{"compound": "ludwigite-type MgFe2O2(BO3)", "method": "r2SCAN+U", "elastic constant (C11) [GPa]": 315, "elastic constant (C12) [GPa]": 114, "elastic constant (C13) [GPa]": 103, "elastic constant (C22) [GPa]": 355, "elastic constant (C23) [GPa]": 101, "elastic constant (C33) [GPa]": 264}
{"compound": "cubic perovskite LiBaH3", "method": "r2SCAN meta-GGA", "elastic constant (C11) [GPa]": 89.2, "elastic constant (C12) [GPa]": 14.1, "elastic constant (C44) [GPa]": 43.6}
{"compound": "FeCoGa", "space_group": "P-3m1", "method": "r2SCAN meta-GGA", "elastic constant (C11) [GPa]": 266, "elastic constant (C12) [GPa]": 127, "elastic constant (C13) [GPa]": 68.2, "elastic constant (C33) [GPa]": 347, "elastic constant (C44) [GPa]": 47.9, "elastic constant (C14) [GPa]": -47.4}
{"compound": "La3YPt4", "space_group": "P-1", "method": "r2SCAN meta-GGA", "elastic constant (C11) [GPa]": 141, "elastic constant (C12) [GPa]": 69.6, "elastic constant (C13) [GPa]": 75.3, "elastic constant (C22) [GPa]": 141, "elastic constant (C23) [GPa]": 77.3, "elastic constant (C33) [GPa]": 120}
{"compound": "perovskite LaTiO3", "space_group": "Pnma", "method": "r2SCAN+U", "elastic constant (C11) [GPa]": 191, "elastic constant (C12) [GPa]": 134, "elastic constant (C13) [GPa]": 140, "elastic constant (C22) [GPa]": 240, "elastic constant (C23) [GPa]": 136, "elastic constant (C33) [GPa]": 285}
{"compound": "YbMn2Sb2", "space_group": "P-3m1", "method": "r2SCAN+rVV10", "elastic constant (C11) [GPa]": 93.5, "elastic constant (C12) [GPa]": 33.7, "elastic constant (C13) [GPa]": 30.7, "elastic constant (C33) [GPa]": 83.7, "elastic constant (C44) [GPa]": 32.6, "elastic constant (C14) [GPa]": 10.3}
{"compound": "Rh5Ga3", "space_group": "Cmmm", "method": "r2SCAN meta-GGA", "elastic constant (C44) [GPa]": 91.3, "elastic constant (C55) [GPa]": 127, "elastic constant (C66) [GPa]": 106}
{"compound": "Ca7CuPt2O12", "space_group": "C2", "method": "r2SCAN meta-GGA", "elastic constant (C11) [GPa]": 192, "elastic constant (C12) [GPa]": 97.6, "elastic constant (C13) [GPa]": 73.9, "elastic constant (C22) [GPa]": 170, "elastic constant (C23) [GPa]": 67.2, "elastic constant (C33) [GPa]": 226}